Task: estimate the r2SCAN result for La2O2Se (space group P-3m1).
Answer: highest phonon frequency ω<sub>max</sub> 525 cm⁻¹, maximum longitudinal phonon frequency at the Gamma point 524 cm⁻¹, DOS-weighted average phonon frequency ω<sub>av</sub> 215 cm⁻¹, Debye temperature from the mean lattice vibrational frequency 413 K, largest phonon DOS gap 0 cm⁻¹ and zero-point energy (ZPE) 40.0 meV/atom

Q: What does r2SCAN give for O<sub>4</sub>PSc (space group P6<sub>3</sub>mc, hexagonal) (remark: without LO-TO splitting)?
A: The highest Γ-point phonon frequency is 1195 cm⁻¹.